Calculated properties

At the TM level, monoclinic Au2Bi2In in P2_1/m, #11 (biaxial ε∥ = +1.6%, (100) plane) (remark: doubtful) shows an electronic density of states near the Fermi level (within about 0.2 eV) of 0.382 states/eV per atom.